Relaxed structures from a DFT study of interstitial B near the interface of HfO2/SiO2 on Si(001) (model 2)

They can include metastable forms and reference structures, such as a clean host or a free molecule. Learned potentials proposed many of the starting structures, and made any amorphous part.

A periodic cell (BH4Hf33O130Si122, charge +1), relaxed in r2SCAN:
290
Lattice="10.8885 0 0 0 10.8885 0 -0.2638 -0.329 39.0348" pbc="T T T"
O 7.915 7.945 0.215
O 2.711 8.035 0.281
O 2.624 2.527 0.395
Si 7.33 1.594 0.638
Si 1.606 6.877 0.636
Si 8.986 9.136 0.579
Si 8.946 3.404 0.736
Si 6.801 6.853 0.724
Si 1.537 1.384 0.817
Si 3.697 3.669 0.846
Si 3.813 9.158 0.769
Si 10.739 7.999 1.771
Si 5.437 2.486 1.867
Si 7.999 5.202 1.928
Si 10.732 2.507 2.001
Si 8.06 10.729 2.05
Si 2.576 5.283 2.097
Si 5.335 8.009 2.117
Si 2.648 10.685 2.088
Si 9.43 6.603 3.224
Si 4.072 1.173 3.339
Si 6.666 3.879 3.338
Si 1.187 9.303 3.298
Si 9.48 1.112 3.413
Si 1.172 3.916 3.377
Si 3.989 6.597 3.426
Si 6.672 9.41 3.422
Si 8.085 7.973 4.647
Si 2.637 2.545 4.654
Si 8.065 2.519 4.682
Si 5.337 5.217 4.742
Si 10.729 5.286 4.708
Si 2.575 7.973 4.688
Si 10.81 10.647 4.75
Si 5.325 10.726 4.79
Si 1.301 1.161 6.036
Si 6.721 6.611 6.032
Si 6.718 1.192 6.089
Si 3.963 3.88 6.086
Si 9.398 3.892 6.057
Si 1.24 6.615 6.059
Si 3.936 9.328 6.069
Si 9.421 9.304 6.078
Si 5.356 2.542 7.439
Si 10.804 2.523 7.377
Si 2.602 5.261 7.42
Si 8.053 5.255 7.416
Si 5.331 7.957 7.389
Si 10.79 7.961 7.434
Si 2.613 10.697 7.436
Si 8.062 10.691 7.421
Si 3.998 1.16 8.764
Si 9.439 1.175 8.755
Si 1.252 3.884 8.763
Si 6.71 3.914 8.804
Si 3.972 6.617 8.783
Si 9.425 6.597 8.771
Si 1.25 9.332 8.795
Si 6.694 9.309 8.755
Si 2.644 2.534 10.094
Si 8.122 2.564 10.136
Si 10.766 5.229 10.124
Si 8.068 7.957 10.116
Si 5.346 10.675 10.104
Si 10.744 10.672 10.128
Si 5.332 5.264 10.151
Si 2.623 7.986 10.162
Si 6.75 1.147 11.4
Si 1.252 1.168 11.39
Si 3.994 3.869 11.492
Si 1.215 6.596 11.469
Si 6.728 6.612 11.495
Si 9.387 9.309 11.518
Si 4.006 9.356 11.517
Si 9.461 3.916 11.577
Si 0.013 2.507 12.838
Si 5.427 2.471 12.768
Si 2.588 5.244 12.798
Si 2.571 10.748 12.781
Si 8.031 10.718 12.845
Si 8.031 5.265 12.933
Si 10.73 7.919 12.871
Si 5.432 8.018 12.853
Si 3.954 1.233 14.105
Si 9.487 1.152 14.129
Si 4.027 6.599 14.055
Si 1.247 9.331 14.116
Si 6.709 3.784 14.249
Si 1.357 3.847 14.271
Si 6.661 9.458 14.322
Si 9.328 6.661 14.362
Si 4.95 4.886 15.324
Si 2.838 8.132 15.322
Si 3.384 3.105 15.438
Si 10.503 4.909 15.413
Si 8.356 2.621 15.541
Si 4.873 10.514 15.536
Si 10.639 10.509 15.463
Si 8.272 8.432 15.691
O 9.397 3.82 15.924
O 3.873 9.265 15.908
O 9.505 9.451 16.045
H 0.394 0.255 16.647
O 2.186 7.321 16.573
H 5.245 5.247 16.741
O 0.322 5.35 16.798
O 8.027 1.849 16.95
O 5.067 0.358 16.997
O 3.81 2.693 17.007
O 7.563 8.268 17.195
Si 1.199 6.47 17.489
Si 4.644 1.643 17.902
O 0.13 7.532 18.1
Si 7.591 1.412 18.442
O 7.606 10.657 18.531
O 6.07 2.003 18.634
O 2.086 5.615 18.551
Si 7.583 9.054 18.608
O 3.568 1.421 19.128
O 3.987 7.311 19.081
O 4.126 9.872 19.399
Si 10.423 7.902 19.531
O 8.859 8.461 19.481
O 8.617 1.98 19.569
O 6.355 8.515 19.557
Si 3.075 6.116 19.706
Si 4.767 8.475 19.875
Si 3.646 0.273 20.224
O 4.105 5.024 20.274
O 0.56 8.812 20.321
O 10.078 6.534 20.374
O 6.685 5.798 20.636
O 10.468 3.65 20.68
Si 9.646 2.24 20.812
O 10.723 0.984 20.899
O 2.062 6.592 20.901
O 2.264 -0.158 21.005
Si 5.402 5.042 21.244
Hf 8.212 6.848 21.314
O 4.63 0.655 21.434
O 4.26 8.326 21.43
O 5.654 3.517 21.689
Hf 1.992 8.479 21.695
Hf 0.103 5.218 21.807
Si 0.991 0.483 21.902
O 7.033 10.516 21.863
O 8.837 2.186 22.235
O 9.088 8.716 22.265
O 9.076 5.638 22.488
O 6.789 7.919 22.521
Si 5.658 0.208 22.554
Si 7.644 9.299 22.747
O 0.706 9.979 22.734
O 5.061 5.691 22.77
O 1.494 1.635 22.879
O 0.583 7.295 22.935
O 1.957 4.947 23.055
O 10.657 3.893 23.3
O 2.913 8.133 23.514
O 5.966 1.46 23.553
Hf 5.385 3.561 23.621
Hf 4.918 7.685 23.559
O 5.294 9.928 23.654
Hf 10.393 8.733 23.937
Hf 9.03 3.023 23.994
Hf 1.506 3.189 24.132
O 3.611 2.922 24.299
O 7.219 3.862 24.322
O 7.9 9.787 24.281
Hf 1.991 6.469 24.404
O 9.015 7.502 24.853
O 3.83 6.501 25.168
O 6.171 7.449 25.198
Hf 6.532 0.292 25.312
O 10.647 2.226 25.253
O 8.167 1.699 25.41
O 0.763 5.108 25.385
O -0.114 10.1 25.423
O 0.692 7.707 25.579
O 5.249 4.348 25.845
O 9.11 4.309 25.981
Hf 10.019 6.154 26.03
O 5.753 1.906 26.231
O 1.914 3.093 26.152
Hf 7.674 8.441 26.242
Hf 9.724 0.673 26.418
Hf 3.859 2.747 26.409
Hf 7.133 3.471 26.448
O 5.52 9.983 26.449
Hf 5.241 6.279 26.692
O 8.107 10.369 26.676
Hf 0.153 3.52 27.063
Hf 1.038 9.251 27.053
O 3.318 1.005 27.266
O 9.147 7.487 27.346
O 2.953 8.94 27.347
O 6.855 5.148 27.546
O 6.481 7.734 27.723
O 9.693 2.137 27.847
O -0.134 5.42 27.831
O 0.037 -0.116 27.947
O 3.773 3.574 28.241
O 3.892 6.303 28.201
Hf 4.468 10.276 28.166
O 7.243 2.701 28.422
O 1.06 2.593 28.597
O 0.809 7.965 28.566
O 6.49 10.238 29.089
Hf 2.873 1.874 29.205
Hf 10.021 6.908 29.19
O 4.747 1.089 29.319
Hf 2.781 7.799 29.28
O 2.625 10.45 29.417
Hf 7.165 4.51 29.516
O 4.564 8.648 29.549
Hf 10.587 1.324 29.662
Hf 6.518 8.172 29.712
Hf 6.653 1.254 29.759
O 8.981 5.226 29.758
Hf 4.091 4.886 29.857
O 6.031 6.14 29.945
O 8.702 8.315 29.895
O 5.571 3.413 30.244
O 8.627 0.702 30.266
O 2.662 6.124 30.454
O 1.581 1.373 30.712
O 2.876 3.443 30.665
O -0.042 10.363 30.775
O -0.204 6.469 31.028
O 10.522 2.815 31.154
O 2.019 8.366 31.156
Hf 8.998 9.9 31.271
Hf 2.044 10.339 31.363
O 7.738 3.758 31.453
Hf 9.746 4.648 31.628
O 7.052 9.04 31.598
O 6.156 1.227 31.826
O 3.938 10.594 31.925
O 4.893 5.046 32.104
Hf 1.654 2.858 32.166
Hf 1.515 6.648 32.23
Hf 5.942 3.302 32.321
O 0.859 4.664 32.475
O 5.361 7.594 32.702
Si 5.11 0.35 32.826
O 1.492 0.642 33.076
O 3.671 2.708 33.065
Si 6.465 8.691 33.088
Si 4.654 6.225 33.222
O 9.001 10.244 33.227
O 8.998 5.306 33.317
O 3.094 6.44 33.4
O 0.497 7.676 33.57
O 5.853 10.072 33.654
B 4.031 1.646 33.849
O 7.64 8.281 34.132
O 6.399 3.466 34.208
O 1.173 2.669 34.415
Si 1.699 1.091 34.607
O 5.447 5.882 34.569
Si 8.652 9.498 34.642
O 3.291 1.19 34.916
Si 9.134 5.238 34.92
Si 0.055 7.69 35.115
O 9.959 3.889 35.3
Si 6.266 4.676 35.266
O 10.027 9.005 35.338
O 9.968 6.467 35.507
Si 0.595 3.598 35.679
O 7.725 5.191 35.691
O 0.89 0.353 35.766
O 1.52 4.889 35.817
O 7.883 10.331 35.81
O 1.352 7.53 36.091
O 5.406 4.272 36.551
Si 1.875 6.154 36.79
O 0.671 2.63 36.967
O 3.486 6.158 36.977
O 9.519 0.992 37.057
Si 0.229 1.067 37.088
Si 8.327 -0.083 37.302
Si 4.607 5.174 37.627
O 7.109 0.643 38.109
O 1.067 5.899 38.182
O 8.951 9.583 38.181
O 0.795 0.392 38.424
H 9.069 3.452 38.384
O 5.69 6.04 38.447
O 3.853 4.081 38.509
H 4.173 9.426 38.593

A periodic cell (BH4Hf33O130Si122, net moment 1 μB), relaxed in r2SCAN:
290
Lattice="10.8885 0 0 0 10.8885 0 -0.2638 -0.329 39.0348" pbc="T T T"
O 7.907 7.983 0.213
O 2.705 8.067 0.303
O 2.627 2.563 0.408
Si 7.349 1.633 0.617
Si 1.594 6.911 0.641
Si 8.983 9.174 0.559
Si 8.951 3.445 0.729
Si 6.79 6.893 0.717
Si 1.534 1.416 0.795
Si 3.697 3.708 0.85
Si 3.809 9.19 0.773
Si 10.728 8.035 1.768
Si 5.442 2.515 1.851
Si 7.992 5.237 1.917
Si 10.73 2.535 1.99
Si 8.056 10.762 2.037
Si 2.568 5.316 2.1
Si 5.331 8.042 2.122
Si 2.638 10.72 2.08
Si 9.421 6.635 3.217
Si 4.069 1.205 3.326
Si 6.663 3.907 3.328
Si 1.18 9.334 3.293
Si 9.476 1.141 3.403
Si 1.166 3.941 3.372
Si 3.983 6.627 3.426
Si 6.671 9.445 3.417
Si 2.632 2.57 4.647
Si 8.076 8.001 4.642
Si 8.058 2.545 4.674
Si 5.331 5.24 4.736
Si 10.719 5.31 4.699
Si 2.564 8.001 4.685
Si 10.801 10.674 4.745
Si 5.316 10.755 4.781
Si 1.294 1.186 6.029
Si 6.712 6.635 6.026
Si 6.709 1.217 6.081
Si 3.955 3.903 6.08
Si 9.39 3.916 6.051
Si 1.228 6.636 6.052
Si 9.413 9.328 6.072
Si 3.928 9.354 6.063
Si 10.794 2.545 7.37
Si 5.344 2.561 7.434
Si 2.59 5.281 7.412
Si 8.041 5.277 7.41
Si 5.319 7.978 7.383
Si 10.774 7.976 7.428
Si 2.601 10.718 7.431
Si 8.049 10.711 7.414
Si 9.428 1.192 8.745
Si 3.987 1.179 8.76
Si 1.241 3.905 8.757
Si 6.698 3.933 8.796
Si 3.961 6.635 8.777
Si 9.408 6.616 8.772
Si 1.238 9.344 8.782
Si 6.682 9.328 8.751
Si 2.63 2.552 10.089
Si 8.107 2.578 10.125
Si 10.751 5.246 10.119
Si 5.321 5.28 10.145
Si 8.044 7.971 10.121
Si 5.331 10.689 10.102
Si 10.727 10.677 10.111
Si 2.609 8 10.154
Si 1.238 1.167 11.365
Si 6.735 1.163 11.392
Si 3.984 3.887 11.487
Si 1.201 6.612 11.463
Si 6.701 6.625 11.506
Si 9.372 9.322 11.514
Si 3.991 9.364 11.515
Si 9.443 3.927 11.566
Si -0.01 2.495 12.803
Si 5.413 2.485 12.764
Si 2.573 5.258 12.792
Si 8.008 10.727 12.839
Si 2.556 10.759 12.769
Si 8.018 5.276 12.933
Si 10.716 7.931 12.867
Si 5.392 8.02 12.873
Si 3.941 1.237 14.092
Si 9.465 1.164 14.119
Si 3.976 6.611 14.097
Si 1.233 9.347 14.107
Si 1.34 3.823 14.218
Si 6.692 3.796 14.249
Si 6.644 9.462 14.318
Si 9.321 6.669 14.361
Si 4.926 4.885 15.326
Si 3.36 3.102 15.428
Si 10.507 4.895 15.364
Si 2.785 8.155 15.371
Si 8.344 2.634 15.543
Si 4.857 10.521 15.531
Si 10.62 10.522 15.451
Si 8.259 8.435 15.688
O 9.387 3.837 15.911
O 3.85 9.28 15.91
O 9.501 9.45 16.027
H 0.375 0.272 16.632
O 2.067 7.446 16.648
H 5.223 5.233 16.746
O 0.453 5.279 16.688
O 8.025 1.851 16.938
O 5.054 0.387 16.972
O 3.784 2.7 16.994
O 7.538 8.265 17.169
Si 1.189 6.414 17.506
Si 4.635 1.66 17.896
O 0.001 7.259 18.197
Si 7.58 1.403 18.434
O 2.158 5.55 18.485
O 7.532 10.654 18.49
O 6.066 2.03 18.608
Si 7.569 9.044 18.598
O 3.925 7.344 19.023
O 3.564 1.431 19.118
O 8.892 8.561 19.404
O 4.159 9.893 19.353
O 8.632 1.941 19.547
O 6.332 8.471 19.508
Si 10.33 7.832 19.584
Si 3.099 6.097 19.662
Si 4.75 8.474 19.829
Si 3.64 0.263 20.2
O 4.2 5.074 20.22
O 0.565 8.716 20.265
O 10.439 3.711 20.553
O 9.942 6.54 20.553
Si 9.636 2.298 20.802
O 6.799 5.705 20.757
O 2.038 6.494 20.85
O 2.237 10.693 20.919
O 10.742 1.069 20.983
Si 5.425 5.027 21.277
O 4.602 0.637 21.425
O 4.222 8.297 21.372
Hf 1.984 8.425 21.647
O 5.603 3.484 21.685
Hf 8.252 6.628 21.693
Hf 0.231 5.145 21.799
O 6.989 10.443 21.803
Si 1.033 0.464 21.9
O 8.771 2.317 22.186
O 9.071 8.646 22.259
Si 5.632 0.149 22.532
O 6.782 7.868 22.568
Si 7.63 9.267 22.715
O 0.703 9.928 22.659
O 9.191 5.345 22.781
O 5.068 5.687 22.777
O 1.683 1.49 22.923
O 0.575 7.242 22.892
O -0.015 3.617 23.05
O 2.039 4.923 23.052
O 5.999 1.4 23.508
O 2.881 8.104 23.47
Hf 5.438 3.494 23.628
Hf 4.895 7.69 23.582
O 5.233 9.862 23.594
Hf 9.114 3.2 23.927
Hf 10.425 8.733 23.92
Hf 1.612 3.113 24.106
O 7.871 9.81 24.227
O 3.681 2.847 24.308
O 7.239 3.908 24.288
Hf 1.991 6.454 24.396
O 8.988 7.532 24.788
O -0.139 2.304 25.213
O 3.808 6.54 25.186
O 6.147 7.493 25.202
Hf 6.613 0.365 25.307
O 8.252 1.779 25.308
O 0.666 5.118 25.26
O -0.092 10.137 25.35
O 0.684 7.723 25.525
O 5.283 4.42 25.81
O 9.114 4.361 25.929
Hf 9.995 6.2 25.997
O 5.803 2.001 26.126
O 2.016 3.271 26.12
Hf 7.674 8.505 26.212
Hf 9.789 0.762 26.347
Hf 3.933 2.869 26.417
Hf 7.19 3.523 26.45
O 5.562 10.096 26.453
O 8.171 10.441 26.607
Hf 5.237 6.331 26.724
Hf 0.224 3.605 27.028
Hf 1.048 9.282 27.012
O 9.162 7.565 27.281
O 2.961 9.086 27.272
O 3.428 1.181 27.38
O 6.866 5.185 27.541
O 6.516 7.763 27.681
O 9.763 2.238 27.75
O -0.139 5.489 27.785
O 0.125 -0.024 27.859
O 3.88 3.792 28.227
O 3.888 6.474 28.217
Hf 4.471 10.366 28.192
O 7.21 2.715 28.419
O 1.176 2.696 28.534
O 0.819 8.007 28.526
O 6.527 10.277 29.028
Hf 10.008 7.001 29.168
Hf 3.055 2.19 29.259
Hf 2.754 8.049 29.368
O 4.698 1.038 29.527
Hf 7.15 4.479 29.505
O 4.655 8.703 29.546
O 2.621 10.197 29.484
Hf -0.195 1.402 29.58
O 8.926 5.338 29.749
Hf 6.578 8.195 29.669
O 8.762 8.497 29.736
Hf 6.716 1.161 29.889
Hf 4.133 5.142 29.896
O 6.048 6.184 29.924
O 8.767 0.947 30.071
O 5.492 3.523 30.277
O 2.725 6.351 30.541
O 1.742 1.472 30.634
O 2.838 3.701 30.678
O -0.048 10.546 30.741
O 10.664 6.538 31.002
O 10.585 2.944 31.069
Hf 8.895 10.065 31.188
O 1.898 8.48 31.26
O 7.721 3.797 31.45
Hf 1.97 10.445 31.408
Hf 9.717 4.734 31.61
O 7.231 8.696 31.603
O 6.011 1.348 31.938
Hf 1.595 2.983 32.115
O 4.865 5.163 32.149
O 3.824 -0.197 32.179
Hf 5.901 3.403 32.331
Hf 1.466 6.734 32.257
O 0.791 4.769 32.497
O 5.29 7.668 32.812
Si 5.132 0.328 32.922
O 1.321 0.815 33.023
O 3.555 2.819 33.111
Si 6.562 8.598 33.078
O 8.944 10.292 33.183
O 8.992 5.367 33.338
Si 4.572 6.301 33.29
O 3.013 6.492 33.469
O 6.057 10.06 33.494
O 0.466 7.753 33.608
B 3.604 1.863 34.09
O 6.427 3.618 34.196
O 7.693 8.262 34.197
O 4.766 1.183 34.268
O 1.003 2.806 34.393
Si 1.733 1.29 34.521
Si 8.651 9.559 34.608
O 5.327 5.954 34.659
Si 9.082 5.371 34.945
Si 0.034 7.797 35.143
Si 6.237 4.781 35.281
O 10.044 9.144 35.342
O 9.855 4.024 35.435
O 9.925 6.594 35.54
Si 0.505 3.695 35.694
O 7.664 5.379 35.706
O 1.066 0.478 35.751
O 1.464 4.968 35.823
O 7.864 10.375 35.791
O 1.324 7.615 36.136
O 5.41 4.31 36.578
Si 1.84 6.219 36.792
O 9.583 0.986 36.988
Si 0.291 1.124 37.038
O 0.647 2.713 36.975
O 3.451 6.198 36.996
Si 8.362 -0.047 37.258
Si 4.585 5.219 37.623
O 7.166 0.702 38.092
O 1.043 5.946 38.195
O 8.957 9.621 38.172
O 0.822 0.442 38.395
H 9.078 3.485 38.377
O 3.843 4.124 38.518
O 5.654 6.097 38.458
H 4.172 9.452 38.597

A periodic cell (BH4Hf33O130Si122, net moment 1 μB), relaxed in r2SCAN:
290
Lattice="10.8885 0 0 0 10.8885 0 -0.2638 -0.329 39.0348" pbc="T T T"
O 7.931 7.943 0.204
O 2.715 8.04 0.262
O 2.648 2.53 0.354
Si 7.322 1.589 0.63
Si 1.627 6.864 0.604
Si 8.999 9.139 0.556
Si 1.553 1.383 0.748
Si 8.945 3.403 0.711
Si 6.819 6.84 0.69
Si 3.822 9.158 0.741
Si 3.726 3.673 0.789
Si 10.754 7.993 1.739
Si 5.441 2.491 1.856
Si 8.009 5.199 1.915
Si 10.747 2.503 1.954
Si 2.654 10.693 2.049
Si 8.073 10.728 2.037
Si 2.603 5.279 2.062
Si 5.346 8.001 2.082
Si 9.442 6.606 3.203
Si 4.073 1.175 3.317
Si 1.187 3.913 3.338
Si 6.673 3.884 3.326
Si 1.197 9.307 3.266
Si 9.497 1.12 3.387
Si 4.002 6.598 3.403
Si 6.679 9.405 3.397
Si 2.642 2.548 4.634
Si 8.094 7.975 4.628
Si 8.077 2.523 4.663
Si 5.345 5.223 4.73
Si 10.746 5.285 4.679
Si 2.584 7.978 4.663
Si 10.821 10.651 4.726
Si 5.332 10.726 4.765
Si 1.306 1.167 6.02
Si 9.409 3.9 6.038
Si 1.246 6.621 6.038
Si 6.728 6.618 6.02
Si 6.724 1.196 6.068
Si 3.967 3.886 6.069
Si 3.942 9.334 6.052
Si 9.428 9.312 6.058
Si 5.362 2.548 7.423
Si 10.81 2.531 7.363
Si 2.608 5.27 7.405
Si 8.062 5.263 7.403
Si 5.337 7.966 7.377
Si 10.793 7.966 7.418
Si 2.618 10.704 7.422
Si 8.067 10.698 7.406
Si 9.442 1.185 8.743
Si 6.698 9.32 8.746
Si 4.002 1.171 8.754
Si 1.256 3.897 8.751
Si 6.714 3.924 8.79
Si 3.977 6.627 8.774
Si 9.424 6.61 8.766
Si 1.252 9.338 8.78
Si 2.648 2.549 10.085
Si 8.124 2.575 10.126
Si 10.769 5.243 10.116
Si 5.34 5.277 10.145
Si 8.063 7.97 10.118
Si 5.349 10.686 10.098
Si 10.746 10.679 10.115
Si 2.626 7.997 10.154
Si 1.253 1.177 11.374
Si 6.749 1.163 11.395
Si 3.999 3.888 11.489
Si 1.216 6.612 11.465
Si 6.718 6.63 11.508
Si 9.385 9.325 11.517
Si 4.007 9.367 11.514
Si 9.459 3.932 11.568
Si 0.01 2.513 12.817
Si 5.43 2.488 12.769
Si 2.591 5.264 12.797
Si 8.024 10.734 12.846
Si 2.577 10.767 12.772
Si 8.038 5.287 12.937
Si 10.73 7.936 12.871
Si 5.412 8.031 12.879
Si 3.955 1.249 14.104
Si 9.481 1.177 14.123
Si 3.994 6.622 14.101
Si 1.25 9.356 14.105
Si 1.357 3.849 14.242
Si 6.711 3.807 14.249
Si 6.654 9.48 14.334
Si 9.333 6.686 14.375
Si 4.945 4.896 15.33
Si 3.375 3.117 15.438
Si 10.526 4.925 15.398
Si 2.799 8.166 15.375
Si 8.362 2.653 15.546
Si 10.641 10.536 15.451
Si 4.863 10.542 15.559
Si 8.27 8.462 15.708
O 9.409 3.851 15.916
O 3.86 9.293 15.92
O 9.521 9.469 16.03
H 0.405 0.287 16.627
O 2.075 7.455 16.645
H 5.247 5.245 16.748
O 0.428 5.326 16.745
O 8.033 1.883 16.946
O 5.039 0.403 17.007
O 3.783 2.716 17.008
O 7.549 8.32 17.191
Si 1.175 6.474 17.54
Si 4.637 1.691 17.925
O 0.011 7.363 18.217
Si 7.595 1.46 18.451
O 7.549 10.712 18.517
O 6.074 2.074 18.615
O 2.129 5.644 18.56
Si 7.571 9.1 18.622
O 3.869 7.475 19.101
O 3.578 1.506 19.169
O 8.895 8.625 19.431
O 4.195 9.992 19.437
O 6.328 8.523 19.522
O 8.644 2.035 19.552
Si 10.342 7.914 19.616
Si 3.065 6.214 19.73
Si 4.759 8.561 19.905
Si 3.636 0.35 20.268
O 4.185 5.202 20.265
O 0.575 8.794 20.308
O 10.461 3.825 20.57
O 9.961 6.61 20.572
Si 9.648 2.415 20.807
O 6.795 5.824 20.78
O 2.016 6.589 20.937
O 2.225 -0.11 20.971
O 10.737 1.172 20.997
Si 5.427 5.144 21.298
O 4.573 0.717 21.518
O 4.268 8.384 21.46
O 5.585 3.59 21.671
Hf 8.271 6.722 21.724
O 6.983 10.482 21.715
Hf 0.256 5.263 21.828
Hf 1.944 8.535 21.751
Si 1.012 0.566 21.935
O 8.78 2.463 22.186
O 9.121 8.657 22.234
Si 5.706 0.245 22.526
O 6.841 7.984 22.668
Si 7.724 9.385 22.669
O 0.663 10.045 22.71
O 9.219 5.461 22.832
O 5.093 5.785 22.811
O 1.67 1.603 22.937
O 0.571 7.394 22.994
O 0.019 3.724 23.058
O 2.048 5.056 23.138
O 6.122 1.518 23.452
Hf 5.436 3.541 23.608
Hf 4.928 7.747 23.64
O 2.926 8.231 23.552
O 5.417 10.016 23.702
Hf 9.144 3.347 23.924
O 8.184 10.106 24.046
Hf 1.642 3.222 24.124
Hf 10.365 8.903 24.065
O 3.702 2.816 24.285
O 7.23 4.015 24.259
Hf 1.959 6.594 24.485
O 8.945 7.768 25.022
Hf 6.727 0.398 25.222
O -0.103 2.437 25.218
O 3.824 6.566 25.183
O 8.294 1.883 25.276
O 6.149 7.548 25.313
O 0.645 5.252 25.353
O 0.096 10.287 25.441
O 0.653 7.853 25.631
O 5.239 4.388 25.829
O 9.113 4.504 25.922
O 5.854 1.968 26.104
O 2.077 3.377 26.139
Hf 9.975 6.37 26.145
Hf 9.834 0.86 26.314
Hf 3.952 2.737 26.382
Hf 7.19 3.618 26.373
Hf 7.493 8.573 26.506
O 5.743 10.066 26.465
O 8.246 10.49 26.545
Hf 5.17 6.303 26.758
Hf 0.238 3.732 27.016
O 3.375 0.962 27.239
O 3.121 8.791 27.241
Hf 1.217 9.455 27.178
O 6.866 5.256 27.51
O 8.946 7.542 27.534
O 9.749 2.353 27.705
O 0.082 0.077 27.908
O -0.15 5.565 27.871
O 6.235 7.799 27.884
Hf 4.514 10.119 28.141
O 3.822 6.21 28.244
O 7.248 2.801 28.273
O 3.947 3.497 28.264
O 1.133 2.704 28.498
O 0.735 8.023 28.47
Hf 2.91 1.914 29.131
O 6.5 10.125 29.097
O 2.325 10.038 29.205
Hf 9.943 7.114 29.324
Hf 2.717 7.744 29.279
O 4.609 0.832 29.459
Hf 10.546 1.425 29.489
Hf 7.201 4.512 29.48
Hf 6.61 1.287 29.553
O 8.63 0.812 29.686
O 8.933 5.396 29.741
O 4.455 8.633 29.689
O 5.988 6.05 29.944
Hf 6.385 8.132 29.948
Hf 4.158 4.809 29.953
O 5.683 3.21 30.229
O 8.544 8.405 30.161
O 1.594 1.258 30.529
O 2.851 3.387 30.635
O 2.802 6.107 30.554
O 10.52 10.48 30.78
O 10.527 2.826 31.047
O -0.109 6.376 30.997
O 1.736 8.23 31.067
Hf 1.621 10.198 31.203
Hf 8.543 10.321 31.236
O 7.854 3.848 31.378
O 6.963 1.147 31.511
Hf 9.779 4.661 31.569
O 6.74 9.318 31.72
O 5.006 4.804 32.047
Hf 1.584 2.716 32.094
O 3.37 10.182 32.184
Hf 6.251 2.934 32.267
Hf 1.593 6.519 32.258
O 0.901 4.561 32.519
O 5.545 7.373 32.458
B 3.876 2.184 32.828
O 1.079 0.655 32.937
Si 4.807 6.031 33.087
Si 6.262 8.669 33.134
O 4.791 1.277 33.204
O 8.895 10.366 33.215
O 9.07 5.309 33.288
O 3.265 6.351 33.339
Si 4.085 -0.238 33.511
O 0.594 7.565 33.602
O 5.241 9.631 33.961
O 7.517 8.385 34.116
O 6.512 3.325 34.17
O 5.652 5.804 34.44
Si 1.57 0.837 34.461
O 1.537 2.527 34.486
Si 8.612 9.534 34.578
O 3.018 0.128 34.689
Si 9.256 5.119 34.866
O 10.174 3.783 35.087
Si 0.051 7.618 35.103
Si 6.385 4.566 35.18
O 9.962 8.907 35.225
O 10.026 6.356 35.536
Si 0.78 3.512 35.606
O 0.633 0.36 35.677
O 7.867 4.97 35.673
O 1.633 4.847 35.797
O 7.918 10.374 35.801
O 1.338 7.509 36.118
O 5.457 4.272 36.464
Si 1.919 6.132 36.765
O 0.7 2.625 36.955
O 3.533 6.166 36.962
Si 0.174 1.091 37.056
O 9.463 1.071 37.178
Si 8.309 -0.063 37.304
Si 4.667 5.157 37.553
O 7.059 0.613 38.115
O 1.125 5.849 38.167
O 8.949 9.591 38.164
O 0.82 0.39 38.356
H 9.055 3.484 38.367
O 5.745 6.01 38.403
O 3.924 4.056 38.451
H 4.186 9.423 38.567
